According to r2SCAN, the Ir_{La}× defect (site 3 of 3) in La7Ir3 [P6_3mc] (supercell size: 40 atoms, chemical potential limit: La-rich) has a formation enthalpy of 2.90 eV. According to HSE06, Au3Zn [P-6m2] has a mean density of states in a window of roughly ±0.2 eV centred on EF of 0.278 states/eV per atom and an average band velocity magnitude at EF of 11.01 10⁵ m/s.